First-principles data

Si–O bond cleavage in Si(OSiH₃)F₂-OSiH₃ (a cluster model of SiO₂) by NH₃ in aqueous solution (3 further explicit waters, etchant at 1 mol/L, associative path) was studied in ωB97M-V/C-PCM//B3LYP-D4 (remark: this method missed its lab check; the change with temperature is unreliable), where its log10 of the Eyring rate constant per bond (s⁻¹) at 80 °C and 1 M etchant equals 1.9.

The removal of one surface atom as Ge(g) on N-adsorbed Ge(100) (θ = 12.5 N/nm², clean starting surface: p(2×2), buckled dimers) (1.28 nm² cell) was studied in rev-vdW-DF2//r2SCAN+rVV10 (remark: not checked against measurements; a rebuilt layer, which a real surface needn't reach; an upper bound), where its removal energy at the easiest site found, with any ligands taken from the surface equals 4.23 eV.

F on S's site in 3R-MoS2 (R3m) (on the 3a site with 3 Mo neighbours at a mean 2.40 Å) was studied in DFT-HSE06 (remark: this method missed its lab check), where its highest stable charge state equals 1 e.

Within r2SCAN ΔSCF, a Si atom (bonded to 3 O at 1.60 to 1.61 Å and 1 F at 1.63 Å; bonded to the added F; 3.6 Å into the amorphous SiO2 from the electrode's outer plane) at F on O's site (2.1 Å into the amorphous SiO2 from the electrode's outer plane) in a stack of junction of amorphous HfO₂ and amorphous SiO₂ between TiN(001) slabs with its oxygen content raised by 1.7 atoms per square nanometer (remark: atoms' shifts narrowly missed their lab check; one small model of the interface; the frozen core made Si's shifts 12% too large in test molecules) is found to have a XPS binding-energy shift of Si 2p from the same atom's defect-free value of 1.39 eV.

the acac-release step SiH₃OC(CH₃)(CHC(CH₃)(O))* ⟶ acac* + SiH₃* at the Cu(111) surface (acac: acetylacetonate) was studied in harmonic transition-state theory on r2SCAN+rVV10//rev-vdW-DF2 (remark: the same calculation in rev-vdW-DF2 missed its lab check on barriers; it probably has a faster way to split), where its common logarithm of the rate constant of the back reaction in s⁻¹ per site, at 300 °C and unit coverages equals 6.8 and its log10 of the probability of reaction per surface impingement from the gas at 300 °C equals 0.0.

Within rev-vdW-DF2, O adatom on Ir(111) precovered with 9.7 O atoms per nm² (1.03 nm² cell) (remark: the search may have missed a lower arrangement of the layer) is found to have a net atoms-in-molecules (AIM) charge of the adsorbate of -0.72 e, an adsorption-induced work function change of 0.01 eV and a wavenumber of the stiffest harmonic adsorbate mode of 510 cm-1.

Within DD-PBE0 on HSE06 geometries, an interstitial Fe atom in zinc-blende Si₀.₅Ge₀.₅ (F4̄3m) (an ordered alloy, charge 0, spin 1, about Td symmetry, nucleus: Si with 4 Ge at 2.40 to 2.42 Å and 1 Fe at 2.42 Å, 2.42 Å from the atom with the most spin, mean of 4 alike) (remark: the isotropic part lacks core polarization) is found to have a Si-29 contact hyperfine constant of 4.80 MHz and a ²⁹Si dipolar hyperfine coupling T (A∥ = a_iso + 2T) of 1.69 MHz.

Within DD-r2SCAN, Ti incorporated on the Ga sublattice in cubic gallium arsenide (net spin 0 μB at charge +1 and 1 μB at charge 0) is found to have a generalised configuration coordinate offset ΔQ between the +1 and 0 charge states of 1.41 amu^½ Å and a largest atomic displacement between the +1 and 0 charge states of 0.05 Å.